First-principles data

orthorhombic KSb3O4Cl2 (space group Amm2) by r2SCAN => r2SCAN gap without the coupling 2.42 eV
tetragonal AlZn4Au3Y2 (space group P-4m2) by r2SCAN => states at the Fermi level per eV per atom of its element (Y 4d) 0.90, states at the Fermi level per eV per atom of its element (Au 5d) 0.083, states at the Fermi level per eV per atom of its element (Zn 3d) 0.010, states at the Fermi level per eV per atom of its element (Al 3p) 0.54
LaTi2Fe9 (space group R-3m) by r2SCAN => formation energy -0.04 eV/atom
rhombohedral Al3Au6Ca2 (space group R-3c) by r2SCAN => absorption of a small sphere in water (400 to 700 nm) 22 μm²/μm³, absorption of a small sphere in water (700 to 1350 nm) 4.4 μm²/μm³
Mg2GaSn3 (space group P4/mmm) by r2SCAN => width of hyperbolic range 0.00 eV, mean interband ε2 from 800 to 2500 nm 50
monoclinic AmK2Cl6 (space group P21/c) by r2SCAN+rVV10 => field gradient Vzz (K) 0.49 ×10²¹ V/m², field gradient's asymmetry (K) 0.67, quadrupole coupling size (K) 0.712 MHz, highest NQR line (K) 0.382 MHz
orthorhombic UAuRbSeS2 (space group Cmcm) by r2SCAN+rVV10 => field gradient Vzz (S) 9.55 ×10²¹ V/m², field gradient's asymmetry (S) 0.02, quadrupole coupling size (S) 16.0 MHz, highest NQR line (S) 8.01 MHz
monoclinic Np2URb2Te6 (space group C2/m) by r2SCAN+rVV10 => magnetic moment 0.91 μB/atom
YPd9Sn2 (space group P4/mmm) by r2SCAN => unscreened plasma energy of free electrons 2.92 eV, least unscreened plasma energy over polarisations 2.55 eV, plasmonic quality −ε1/ε2 at 633 nm 0.14, sunlight absorbed by an opaque piece 40 %, daylight through a 10 nm film 17 %, width of hyperbolic range 0.00 eV
orthorhombic RbAs (space group P212121) by r2SCAN+rVV10 => bulk modulus 18 GPa
PbCoF4 (space group I41/a) by r2SCAN+U => theoretical least direct gap 4.31 eV, theoretical band gap with spin-orbit coupling 3.89 eV
rhombohedral Gd2Cs3Cl9 (space group R-3c) by r2SCAN+rVV10 => largest spin moment within a sphere 6.93 μB, best other order less best altermagnet 0.0 meV per magnetic atom
monoclinic CrCo3O8 (space group Cc) by r2SCAN+U => hole mass (along b) 2.7 m_e, hole mass (at 4° from a) 4.2 m_e, hole mass (at 4° from the normal to the ab plane) 17 m_e
orthorhombic Li7Ge2 (space group Cmmm) by r2SCAN => permittivity at 633 nm (ε1) 8.6, permittivity at 633 nm (ε2) 21
monoclinic Ti4MnS8 (space group C2/m) by r2SCAN => plasma frequency 1.94 eV, rms Fermi velocity 2.82 ×10⁵ m/s, resistivity times mean free path 38.9 ×10⁻¹⁶ Ω m², lowest plasma frequency 1.09 eV, highest plasma frequency 2.38 eV, resistivity times mean free path along best axis 26.9 ×10⁻¹⁶ Ω m²
orthorhombic AuNi3Y4 (space group Pmm2) by r2SCAN => states at the Fermi level per eV per atom of its element (Y 4d) 0.80, states at the Fermi level per eV per atom of its element (Ni 3d) 0.32, states at the Fermi level per eV per atom of its element (Au 5d) 0.055
La3PdAg (space group C2/m) by r2SCAN => states at the Fermi level per eV per atom of its element (La 5d) 1.17, states at the Fermi level per eV per atom of its element (La 4f) 0.11, states at the Fermi level per eV per atom of its element (Pd 4d) 0.12, states at the Fermi level per eV per atom of its element (Ag 4d) 0.043
Ca3LaIr2 (space group C2/m) by r2SCAN => colour CIELAB (L*) 75, colour CIELAB (a*) 0.00, colour CIELAB (b*) 3, colour CIELAB (C*) 3
trigonal Cr2PbSrO8 (space group P-3m1) by r2SCAN => nearest neighbours (Cr–O) 1.61 Å, nearest neighbours (Pb–O) 2.49 Å, nearest neighbours (Sr–O) 2.60 Å
orthorhombic Sn2Ga2Ca2O9 (space group Pbcn) by r2SCAN => electrons per atom (filled shells, Sn 5p) 0.9, band centre from the valence band top (filled shells, Sn 5p) -3.35 eV, electrons per atom (filled shells, O 2p) 5.1, band centre from the valence band top (filled shells, O 2p) -1.82 eV
monoclinic C13H10N4 (space group Cc) by HSE06 => theoretical least direct gap 1.98 eV, theoretical band gap with spin-orbit coupling 1.99 eV
tetragonal Bi3Ba2 (space group P4/mbm) by r2SCAN+rVV10 => interband ε2 (3 eV) 11, interband ε2 (5 eV) 4.3
CoPt9Ga2 (space group P4/mmm) by r2SCAN => magnetic moment 0.30 μB/atom
tetragonal Rh4ZrLa2Sb3 (space group P-4m2) by r2SCAN => plasma frequency 2.05 eV, rms Fermi velocity 2.13 ×10⁵ m/s, resistivity times mean free path 28.1 ×10⁻¹⁶ Ω m², lowest plasma frequency 1.45 eV, highest plasma frequency 2.29 eV, resistivity times mean free path along best axis 22.4 ×10⁻¹⁶ Ω m²
tetragonal Ir2LaP2 (space group I4/mmm) by r2SCAN => reflectance (450 nm) 38 %, reflectance (550 nm) 46 %, reflectance (633 nm) 51 %, reflectance (650 nm) 52 %
PON (space group Cc) by r2SCAN => electron effective mass 0.86 m_e
orthorhombic Cu2La2O5 (space group Pbam) by r2SCAN => electrons per atom (filled shells, O 2p) 4.9, band centre from the valence band top (filled shells, O 2p) -3.32 eV
tetragonal Ru2LaAs2 (space group I4/mmm) by r2SCAN => mean Bader charge (La) 1.58 e, mean Bader charge (Ru) -0.31 e, mean Bader charge (As) -0.47 e
tetragonal dodecacalcium hepta-aluminate (space group I-4) by r2SCAN => energy above hull 17 meV/atom, cohesive energy 6.16 eV/atom, density 2.69 g/cm³ [experiment: Ca12Al14O33 (cubic, I-43d): density = 2.69 g/cm³ (may contain some hydroxyl)]
hexagonal Zn5Y (space group P63/mmc) by r2SCAN => field gradient Vzz (Y) -3.39 ×10²¹ V/m², field gradient's asymmetry (Y) 0.62
rhombohedral SnHf4S8 (space group R-3m) by r2SCAN => states at the Fermi level per eV per atom of its element (Hf 5d) 0.82, states at the Fermi level per eV per atom of its element (Sn 5s) 0.021, states at the Fermi level per eV per atom of its element (Sn 5p) 0.11, states at the Fermi level per eV per atom of its element (S 3p) 0.096
orthorhombic AuLaBaTe2Se (space group Cmcm) by r2SCAN+rVV10 => nearest neighbours (Au–Se) 2.74 Å, nearest neighbours (Au–Te) 2.76 Å, nearest neighbours (La–Se) 3.01 Å, nearest neighbours (Ba–Se) 3.28 Å